First-principles data

[r²SCAN] amorphous Sb0.34Se0.37S0.29: static dielectric constant = 18.405
[r²SCAN] amorphous In0.09Sb0.27Se0.54S0.1: static dielectric constant = 21.548
[r²SCAN] amorphous Ti0.54Bi0.3Ga0.16O1.77 (remark: a learned potential made the glass): static dielectric constant = 29.664